Calculated properties

SrIrGa (P-6m2); r2SCAN; real part ε_1 of the complex permittivity for 633 nm light -0.22; imaginary part of the relative permittivity at 633 nm 25
tetragonal SrAgSb2 (P4/nmm, #129); r2SCAN+rVV10; real part ε_1 of the complex permittivity for 633 nm light -3.5; imaginary part of the relative permittivity at 633 nm 2.6
tetragonal Sc3TiNi4 (P4/mmm, #123); r2SCAN; real part ε_1 of the complex permittivity for 633 nm light 0.31; imaginary part of the relative permittivity at 633 nm 8.6
tetragonal SrMgAu2Ga (I-4m2, #119); r2SCAN; real part ε_1 of the complex permittivity for 633 nm light -18; imaginary part of the relative permittivity at 633 nm 12
C15 HfNi2; r2SCAN; real part ε_1 of the complex permittivity for 633 nm light -15; imaginary part of the relative permittivity at 633 nm 29
cubic Sc4PdGa12 (Im-3m, #229); r2SCAN; real part ε_1 of the complex permittivity for 633 nm light -4.0; imaginary part of the relative permittivity at 633 nm 26
Ti6Ge2Si (P-62m); r2SCAN; real part ε_1 of the complex permittivity for 633 nm light -3.7; imaginary part of the relative permittivity at 633 nm 16
hexagonal Ti6RhP2 (P-62m, #189); r2SCAN; real part ε_1 of the complex permittivity for 633 nm light -4.0; imaginary part of the relative permittivity at 633 nm 26